Crystal, Case, Method, Remark, Result
clean Si(001)-2x1, "reaction Si2H6(g) → Si2H5* + H* (dissociative adsorption) at the two atoms of one dimer (bare Si and bare Si), slab model with a 2.36 nm² lateral cell", transition-state theory on HSE06-D3(BJ)//r2SCAN+rVV10, r2SCAN+rVV10 missed its lab check on barriers, "log10 k (s⁻¹) for barrier crossing from the adsorbed state, 1000 °C 10.8"
"bare α-quartz SiO2(0001), closed by siloxane bridges", "etch step (*O)4Si + HF(g) + HF(g) → (*O)3SiF + *OH + HF(g) (HF breaking the Si-O back bond, with a second HF as the proton's relay), 1.44 nm² cell", transition-state theory on rev-vdW-DF2//r2SCAN+rVV10, r2SCAN+rVV10 missed its lab check on barriers; a higher saddle may lie on the way; a lower path may exist, log₁₀ of the surface reaction rate constant k (s⁻¹) from the adsorbed state at 25 °C -39.5; log₁₀ of the surface reaction rate constant k (s⁻¹) from the adsorbed state at 250 °C -18.1; log₁₀ of the surface reaction rate constant k (s⁻¹) from the adsorbed state at 600 °C -6.9
Si(110) with H termination away from the reaction site, "reaction Br* + H* → HBr(g) (recombinative desorption) at two bonded surface atoms (Si-Br and Ge-H), slab model with a 1.25 nm² lateral cell", transition-state theory on rev-vdW-DF2//r2SCAN+rVV10, r2SCAN+rVV10 missed its lab check on barriers; the products lie above the transition state, log10 of the rate constant in s⁻¹ at 400 °C -2.0; log10 of the rate constant in s⁻¹ at 600 °C 1.6; log10 of the rate constant in s⁻¹ at 800 °C 3.9; log10 of the rate constant in s⁻¹ at 1000 °C 5.4